{"formula": "BaRh2B2", "sg": "I4/mmm", "case": "B migration by the vacancy mechanism, path: the easiest that leads in all three directions", "xc": "r2SCAN on a learned potential's paths", "energy barrier for 3D migration [eV]": 4.49}
{"formula": "Sr3Sn2O7", "sg": "Cmcm", "case": "oxygen vacancy migration, ion charge: -2, path: the easiest that leads in all three directions", "xc": "r2SCAN on a learned potential's paths", "energy barrier for 3D migration [eV]": 1.84}
{"formula": "BaRu2Al9", "sg": "P6/mmm", "case": "Al_i diffusion, path: the easiest that leads in all three directions", "xc": "r2SCAN on a learned potential's paths", "energy barrier for 3D migration [eV]": 1.10}
{"formula": "SnTe", "sg": "Pnma", "case": "tellurium vacancy migration, ion charge: -2, path: the easiest that leads in all three directions", "xc": "r2SCAN+rVV10 on a learned potential's paths", "energy barrier for 3D migration [eV]": 1.03}
{"formula": "La5Nb2O12", "sg": "C2/m", "case": "La migration by the vacancy mechanism, charge: 3, path: the easiest that leads in all three directions", "xc": "r2SCAN on a learned potential's paths", "energy barrier for 3D migration [eV]": 3.00}
{"formula": "Ca3WO6", "sg": "P21/c", "case": "Ca migration by the vacancy mechanism, charge: 2, path: the easiest that leads in all three directions", "xc": "r2SCAN on a learned potential's paths", "energy barrier for 3D migration [eV]": 1.16}
{"formula": "sudovikovite (PtSe2)", "case": "selenium vacancy migration, path: the easiest that leads in all three directions", "xc": "r2SCAN+rVV10 on a learned potential's paths", "energy barrier for 3D migration [eV]": 3.18}
{"formula": "BaNb7O9", "sg": "P4/mmm", "case": "oxygen vacancy migration, path: the easiest that leads in all three directions", "xc": "r2SCAN on a learned potential's paths", "energy barrier for 3D migration [eV]": 4.07}
{"formula": "SmMgIn", "sg": "P-62m", "case": "In migration by the interstitial mechanism, path: the easiest that leads in all three directions", "xc": "r2SCAN on a learned potential's paths", "energy barrier for 3D migration [eV]": 1.15}
{"formula": "wolframite-type ScTaO4", "sg": "P2/c", "case": "O migration by the vacancy mechanism, charge: -2, path: the easiest that leads in all three directions", "xc": "r2SCAN on a learned potential's paths", "energy barrier for 3D migration [eV]": 1.81}
{"formula": "Zn2SnO4", "sg": "P4122", "case": "Zn migration by the vacancy mechanism, charge: 2, path: the easiest that leads in all three directions", "xc": "r2SCAN on a learned potential's paths", "energy barrier for 3D migration [eV]": 1.79}
{"formula": "Nb2C", "sg": "P-3m1", "case": "niobium vacancy migration, path: the easiest that leads in all three directions", "xc": "r2SCAN on a learned potential's paths", "energy barrier for 3D migration [eV]": 4.48}